At the r²SCAN+rVV10, against HSE06's band edges level, Bi_Ni in CdI2-type NiO2 shows a donor ionisation energy (EC − ED) of 0.27 eV, a distance of the deepest charge transition level from the closer band edge of 0.27 eV, a defect-related photoluminescence (PL) peak energy of 1.92 eV and a classical carrier capture barrier ΔEb of 3.19 eV.
At the r²SCAN level, ZrCu2Si2 (I4/mmm) shows a ΔHf of -0.50 eV per atom.
At the r²SCAN level, orthorhombic PdNiTe (1 1 0) (No. 62) (nonmagnetic calculation) (remark: perhaps lowered by a distortion) shows a specific surface energy of 0.69 J/m².
According to r²SCAN, rhombohedral Ge5Te6 (No. 166) has a V/N of 27.8 Å3/atom.
According to r²SCAN, tetragonal Bi2Ba4O (1 0 0) (No. 107) (remark: a learned potential puts a cut that couldn't be used 0.16 J/m² lower) has an electron affinity χ from a semilocal functional of 1.82 eV and a semilocal ionisation potential IP = E_vac − EV of 2.74 eV.
According to r²SCAN, interstitial Cl in ZnRuO4 (P2/c) (remark: with the framework broken) has an Eb of one added Cl atom of -3.03 eV.
According to HSE, orthorhombic Al2BeSiN4 (No. 31) has a computed energy gap of 6.41 eV.
According to r²SCAN, the (01-12) surface of Ca4Al15 (R-3m) has an E_vac − EF of 3.51 eV.
According to r²SCAN+rVV10, V_Te^{0} in rhombohedral CuGeAsTe (No. 160) (μ_Te at the Te-rich limit) has an E_f of 1.74 eV.
At the r²SCAN level, Pd32B (Pm-3m) (no spin) shows a mass density of 11.67 g/cm3, an energy of cohesion of 4.19 eV per atom and an electronic DOS g(EF) of 1.943 per eV per atom.
At the r²SCAN level, hexagonal Pt2MgGe (No. 194) shows a mass density of 12.17 g/cm3, a formation energy ΔEcp relative to the most competing phases of 60 meV per atom, an energy of cohesion of 4.88 eV per atom and an electronic DOS g(EF) of 0.38 per eV per atom.
At the r²SCAN level, tetragonal La2SrTe4 (No. 122) shows a computed energy gap of 1.66 eV.
When Cr2GaC (P63/mmc) is measured, the density is 6.81 g/cm³ (theoretical density from lattice parameters). At the r²SCAN level, Cr2GaC (P63/mmc) shows a mass density of 6.50 g/cm3, a formation energy ΔEcp relative to the most competing phases of -36 meV per atom, an energy of cohesion of 4.46 eV per atom and an electronic DOS g(EF) of 0.37 per eV per atom.
At the r²SCAN level, a dilute N solute in TiV2C (Cmcm) shows an enthalpy of solution of N substituting for C of -2.76 eV, a solution energy of N on the C site at saturation of 1.11 eV and a relaxation volume of N on the C site of -1.2 Å^3.
According to r²SCAN, tetragonal CoCr (No. 123) has a bulk elastic modulus of 118 GPa.
At the r²SCAN level, tetragonal ordered Hf0.5Ti0.5Rh (1 0 2) (No. 123) shows an E_vac − EF of 4.16 eV.